First-principles data

formula & case & method & remark & ¹⁷O quadrupole coupling C_Q (eQV_zz/h) [MHz] \\
\hline
amorphous InGaZnO4 cooled from the melt at 270 K/ps & O atom (bonded to 1 In and 3 Zn; 2.73 Å from the defect) at an O vacancy holding one H (charge +1; as H on metal; the missing O was bonded to 1 In and 3 Zn; nearest metals Zn at 1.9 Å, Zn at 1.9 Å, Zn at 2.3 Å, In at 2.4 Å and Ga at 3.6 Å) & HSE06 on r2SCAN geometries & such values missed their lab check; a learned potential made the glass & 3.45 \\
a-In–Ga–Zn–O with cation ratio In:Ga:Zn = 4:2:3 & O atom (bonded to 3 In and 1 Zn; 2.64 Å from the defect) at an O vacancy holding one H (charge -1; as H on metal; the missing O was bonded to 3 In; nearest metals In at 1.7 Å, In at 2.1 Å, In at 2.3 Å, Ga at 3.0 Å and Zn at 3.1 Å) & HSE06 on r2SCAN geometries & such values missed their lab check; a learned potential made the glass; it may ionize in a larger cell; metals trap two of the electrons, and in HSE06 such forms are almost never as stable as charge +1 & -2.16 \\